{"formula": "C1b PtMnSb", "xc": "SCAN", "remark": "doubtful: it includes the strain energy of another functional's geometry", "E_form [eV per atom]": -0.66}
{"formula": "Cu3SbS4", "sg": "I-43m", "xc": "r2SCAN", "E_form [eV per atom]": 0.24, "experiment": "Cu3SbS4 (I-42m): formation enthalpy -200 kJ/mol (298 K, EMF)"}
{"formula": "HfN", "sg": "P63/mmc", "case": "initial symmetry P63/mmc", "xc": "PET-MAD-S 1.6 (machine-learned potential)", "E_form [eV per atom]": -1.90, "experiment": "HfN (cubic, Fm-3m): formation enthalpy -88.24 kcal/mol"}
{"formula": "CaCs2Cl4", "sg": "I4/mmm", "xc": "PBEsol", "E_form [eV per atom]": -2.27}
{"formula": "Sn3In3ZrBa", "sg": "P4mm", "xc": "LDA", "remark": "doubtful: it includes the strain energy of another functional's geometry", "E_form [eV per atom]": -0.28}
{"formula": "HfZr3Se8", "sg": "P-43m", "xc": "MACE-MPA-0 (machine-learned potential)", "E_form [eV per atom]": -1.08}
{"formula": "Pb3SnO", "sg": "Pm-3m", "xc": "optB88-vdW", "E_form [eV per atom]": -0.41}
{"formula": "PbHgAuAs2", "sg": "Cm", "xc": "PBEsol", "E_form [eV per atom]": 0.03}
{"formula": "pyrochlore Ta2Cd2O7", "xc": "PBE", "E_form [eV per atom]": -2.24}
{"formula": "oldhamite (CaS)", "xc": "PET-OMat-S (machine-learned potential)", "E_form [eV per atom]": -2.16, "experiment": "formation enthalpy -482 kJ/mol, or -2.5 eV/atom (cubic)"}
{"formula": "Ta3ZrSi4", "sg": "Pmm2", "xc": "r2SCAN", "remark": "doubtful: it includes the strain energy of another functional's geometry", "E_form [eV per atom]": -0.27}
{"formula": "Ti2AgScO6", "sg": "I-42m", "xc": "optB88-vdW", "E_form [eV per atom]": -2.96}
{"formula": "Rh3LaSi2", "sg": "P6/mmm", "xc": "PBEsol", "E_form [eV per atom]": -1.06}
{"formula": "HgCd3S2Se2", "sg": "P3m1", "xc": "SevenNet-0 (machine-learned potential)", "E_form [eV per atom]": -0.51}
{"formula": "Na8Ag6Fe2O9", "sg": "P-3", "xc": "PBE+U", "E_form [eV per atom]": -1.04}
{"formula": "TaMoN2", "sg": "P-3m1", "xc": "LAK", "remark": "doubtful: it includes the strain energy of another functional's geometry", "E_form [eV per atom]": -0.63}
{"formula": "Ir2Pt2GeSi3", "sg": "Pm", "xc": "PBE", "E_form [eV per atom]": -0.66}
{"formula": "GeTiO2Te", "sg": "I4mm", "xc": "MACE-MPA-0 (machine-learned potential)", "remark": "doubtful: it relaxed to a cell whose proportions differ from the given one's by over 8%", "E_form [eV per atom]": -1.61}
{"formula": "AlY2InN4", "sg": "P3m1", "case": "P3m1-type order, 30% pairs of dissimilar atoms", "xc": "MACE-MPA-0 (machine-learned potential)", "E_form [eV per atom]": -0.96}
{"formula": "ReMo2TaS8", "sg": "P-6m2", "xc": "revPBE", "remark": "doubtful: it includes the strain energy of another functional's geometry", "E_form [eV per atom]": -0.64}
{"formula": "WAg", "sg": "Cmmm", "xc": "r2SCAN", "E_form [eV per atom]": 0.72}
{"formula": "NbSiC2", "sg": "P3m1", "case": "P3m1-type order, 25% pairs of dissimilar atoms", "xc": "PET-OMAD-S (machine-learned potential)", "E_form [eV per atom]": 0.04}
{"formula": "cubic perovskite AlYO3", "sg": "Pm-3m", "xc": "r2SCAN", "E_form [eV per atom]": -3.58, "experiment": "AlYO3 (perovskite, Pnma): formation enthalpy -1813.4 kJ/mol (298 K)"}
{"formula": "WNbS2Te2", "sg": "P-6m2", "xc": "PBE", "remark": "doubtful: it includes the strain energy of another functional's geometry", "E_form [eV per atom]": -0.52}
{"formula": "Ba2LaNbS6", "sg": "C2/m", "xc": "PBE", "E_form [eV per atom]": -1.67}
{"formula": "Al4GaScN6", "sg": "Cm", "xc": "PBEsol", "E_form [eV per atom]": -1.36}
{"formula": "Sn4Ni", "sg": "Ccce", "xc": "PBE", "remark": "doubtful: it includes the strain energy of another functional's geometry", "E_form [eV per atom]": 0.02}
{"formula": "ZrW2NbSe8", "sg": "P3m1", "xc": "r2SCAN", "remark": "doubtful: it includes the strain energy of another functional's geometry", "E_form [eV per atom]": -0.83}
{"formula": "Bi2Se2Te", "sg": "I-4m2", "xc": "SevenNet-0 (machine-learned potential)", "E_form [eV per atom]": -0.14, "experiment": "Bi2Se2Te (R-3m): formation enthalpy -128 kJ/mol"}
{"formula": "Sr2HgOsO6", "sg": "Fm-3m", "xc": "MACE-MPA-0 (machine-learned potential)", "E_form [eV per atom]": -1.68}
{"formula": "cubic double perovskite TaAlSr2O6", "xc": "SCAN", "remark": "doubtful: it includes the strain energy of another functional's geometry", "E_form [eV per atom]": -3.42}
{"formula": "AlGaS3", "sg": "R-3", "xc": "r2SCAN", "E_form [eV per atom]": -0.94}